Computed values

gas-phase reaction Ir(MeCp)(chd) → Ir(chd) + MeCp, chd: 1,3-cyclohexadiene; optB88-vdW//PBE0-D3(BJ) (remark: not checked against measurements); Δ_rH(298 K) 469.3 kJ mol⁻¹
gas-phase reaction Zn(tBu)Cl → ZnHCl + Me2C=CH2; ωB97M(2)//PBE0-D3(BJ) (remark: not checked against measurements); ΔH_rxn at 298 K 79.8 kJ mol⁻¹
gas-phase reaction B(NEtMe)3 → BH(NEtMe)2 + MeN=CHMe; CCSD(T)//PBE0-D3(BJ) (remark: not checked against measurements); ΔH_rxn at 298 K 135.8 kJ mol⁻¹
gas-phase reaction Ru(C2H5)Cp(CO)2 + Si(NH2)4 → Ru(NHSi(NH2)3)Cp(CO)2 + C2H6, second reactant: a molecular model of an amino group; surface modeled: silicon nitride; PBE0-D3(BJ)//ωB97X-D3(BJ) (remark: not checked against measurements); Δ_rH(298 K) 19.0 kJ mol⁻¹
gas-phase reaction FeCp2 + HF → FeCpF + CpH; ωB97M(2)//PBE0-D3(BJ) (remark: not checked against measurements; far from the other functionals); ΔH_rxn at 298 K 274.3 kJ mol⁻¹
gas-phase oxidative addition Ir(MeCp) + CH3CH2I → Ir(C2H5)(MeCp)I; r²SCAN-D4//ωB97X-D3(BJ) (remark: the same calculation in ωB97M-V missed its lab check on transition metals' reaction enthalpies; strong spin-orbit coupling is left out); Δ_rH(298 K) -390.3 kJ mol⁻¹
gas-phase reaction Ba(NMe2)2 → BaH(NMe2) + MeN=CH2; ωB97M(2)//PBE0-D3(BJ) (remark: not checked against measurements); ΔH_rxn at 298 K 171.2 kJ mol⁻¹
the gas-phase reaction Pt(CH3)3Cp → Pt(CH3)2 + cyclo[CH(CH3)CHCHCHCH]; optB88-vdW//PBE0-D3(BJ) (remark: not checked against measurements); Δ_rH(298 K) 119.7 kJ mol⁻¹
exchange reaction RuCl₄(g) + AlH₃(g) → RuHCl₃(g) + AlH₂Cl(g); PW6B95-D3(BJ)//ωB97X-D3(BJ) (remark: not checked against measurements; a ground state's spin is unsure); Δ_rH(298 K) -140.0 kJ mol⁻¹
the gas-phase reaction SiHCl3 → SiHCl2 + Cl; optB88-vdW//PBE0-D3(BJ) (remark: not checked against measurements); Δ_rH(298 K) 438.4 kJ mol⁻¹
the gas-phase reaction ZrI3 → ZrI2 + I; r²SCAN-D4//PBE0-D3(BJ) (remark: not checked against measurements; a ground state's spin is unsure); Δ_rH(298 K) 358.3 kJ mol⁻¹
gas-phase reaction WOCl3 → WOCl2 + Cl; optB88-vdW//PBE0-D3(BJ) (remark: a ground state's spin is unsure); Δ_rH(298 K) 378.2 kJ mol⁻¹
the gas-phase reaction Si2H6 → SiH3SiH2 + H; CCSD(T)//PBE0-D3(BJ) (remark: not checked against measurements); Δ_rH(298 K) 371.6 kJ mol⁻¹
gas-phase reaction GaH2Et → GaH + C2H6; ωB97M(2)//PBE0-D3(BJ) (remark: not checked against measurements); ΔH_rxn at 298 K 43.4 kJ mol⁻¹
gas-phase reaction ZrCl3(NHiPr) → ZrHCl3 + HN=CMe2; ωB97M-V//PBE0-D3(BJ) (remark: not checked against measurements); ΔH_rxn at 298 K 211.3 kJ mol⁻¹; Δ_rG (298 K, 1 bar) 159 kJ mol⁻¹; Δ_rG (500 K, 1 bar) 122 kJ mol⁻¹; Δ_rG (700 K, 1 bar) 84 kJ mol⁻¹
gas-phase reaction SiH2Br2 → SiBr2 + H2; optB88-vdW//PBE0-D3(BJ) (remark: not checked against measurements); Δ_rH(298 K) 114.3 kJ mol⁻¹